* adsorbed SiBrCl on Si-terminated Mo5Si3(110): rev-vdW-DF2 shortest adsorbate-to-substrate Si–Mo bond distance 2.50 Å, r(Cl–Si) within the adsorbate 2.10 Å, r(Si–Br) within the adsorbate 2.27 Å
* SiH3 adsorbed on Si-terminated Mo3Si(110) precovered with 7.4 CH3 per nm², 1.35 nm² cell: rev-vdW-DF2 (remark: the layer rearranges into a lower form than its reference) shortest adsorbate-to-substrate Si–Mo bond distance 2.43 Å, shortest Si_ads–Si_surf distance 2.56 Å, shortest adsorbate-to-substrate H–Mo bond distance 1.79 Å, length of the longest Si-H bond within the adsorbed species 1.77 Å